Simulation summary

With r2SCAN, we obtain for the (0001) surface of Os3Ir in P63/mmc a specific surface energy of 2.70 J/m^2. Calculations on the (010) surface of Cd4Te3S in Pmm2 with r2SCAN+rVV10 yield a specific surface energy of 0.39 J/m^2. Calculations on the (001) face of Ni₂₆Zn₈N₉ in Amm2, No. 38 (treated as non-magnetic) with r2SCAN yield a specific surface energy of 0.72 J/m^2. With r2SCAN, we obtain for the (121) surface of MgGaAlO4 in Imma (remark: may be polar) a specific surface energy of 1.80 J/m^2. With r2SCAN, we obtain for the (111) face of B2 YIr a specific surface energy of 1.66 J/m^2. Calculations on the (102̄) face of CoNiSi₂ in P2₁, No. 4 (treated as non-magnetic) with r2SCAN yield a specific surface energy of 1.52 J/m^2. With r2SCAN+rVV10, we obtain for the (111) face of yttrium hafnate pyrochlore a specific surface energy of 1.25 J/m^2. Calculations on the (211) surface of Li2BaSrP2 in Pnnm with r2SCAN yield a specific surface energy of 0.69 J/m^2. With r2SCAN+rVV10, we obtain for the (101) face of Li₂AgAs in Cmcm, No. 63 a specific surface energy of 0.69 J/m^2. With r2SCAN, we obtain for the (110) surface of YAgSn2 in P4/mmm a specific surface energy of 0.86 J/m^2. Calculations on the (101̄) face of NaGdPd₁₄S₁₆ in C2, No. 5 with r2SCAN yield a specific surface energy of 0.93 J/m^2. Calculations on the (001) face of Mo₉O₂₃F₈ in P1, No. 1 with r2SCAN+U+rVV10 yield a specific surface energy of 0.12 J/m^2. With r2SCAN, we obtain for the (103) surface of Lu2RuAl in P4/mmm a specific surface energy of 1.59 J/m^2. With r2SCAN, we obtain for the (113) face of Ca₃LaFe₈As₈ in P4/mmm, No. 123 a specific surface energy of 0.68 J/m^2. Calculations on the (010) surface of BaPd in Cmcm with PBEsol yield a specific surface energy of 0.34 J/m^2. Calculations on the (011) face of GaAl₃N₄ in Pm, No. 6 with r2SCAN yield a specific surface energy of 2.28 J/m^2. With r2SCAN, we obtain for the (0001) face of Sc₂Pd₆B in R3̄m, No. 166 a specific surface energy of 1.45 J/m^2. Calculations on the (031) face of BiSn₅Se₆ in Amm2, No. 38 with rev-vdW-DF2 yield a specific surface energy of 0.37 J/m^2. Calculations on the (001) surface of Re2Al in I4/mmm with r2SCAN yield a specific surface energy of 2.89 J/m^2. Calculations on the (211) face of ScFe₄P₂ in P4₂/mnm, No. 136 with r2SCAN yield a specific surface energy of 1.62 J/m^2. With r2SCAN, we obtain for the (401) face of GdBi₇In₈S₂₄ in Cm, No. 8 a specific surface energy of 0.30 J/m^2. Calculations on the (102) face of Co₅Si in Pmmn, No. 59 with r2SCAN yield a specific surface energy of 2.00 J/m^2. Calculations on the (121) surface of Cd5In6Al4S20 in I-4 with r2SCAN+rVV10 (remark: may be polar) yield a specific surface energy of 0.72 J/m^2. With r2SCAN, we obtain for the (021) surface of TiFeSi2 in Pbam a specific surface energy of 2.01 J/m^2. With r2SCAN, we obtain for the (100) face of Ca₂₆GeS₂₇ in Fm3̄m, No. 225 a specific surface energy of 0.50 J/m^2. Calculations on the (311̄) face of HgAl₄O₇ in C2/c, No. 15 with r2SCAN (remark: perhaps lowered by a distortion) yield a specific surface energy of 1.25 J/m^2. Calculations on the (011̄2) face of Ti₂Mo₂Tc₂Al in R3̄m, No. 166 with r2SCAN yield a specific surface energy of 2.56 J/m^2. With r2SCAN+rVV10, we obtain for the (411) surface of Nb2IF4 in Im-3m a specific surface energy of 0.33 J/m^2. Calculations on the (102) face of TiFeCo₂ in P4/mmm, No. 123 with r2SCAN yield a specific surface energy of 2.49 J/m^2. Calculations on the (110) face of SrMgCl₄ in I4₁/a, No. 88 with r2SCAN+rVV10 yield a specific surface energy of 0.41 J/m^2. With r2SCAN+rVV10, we obtain for the (100) face of Ba₂MgMoO₆ in Fm3̄m, No. 225 a specific surface energy of 1.37 J/m^2. Calculations on the (011̄3) face of ditantalum boride in P3̄m1, No. 164 with r2SCAN yield a specific surface energy of 2.91 J/m^2.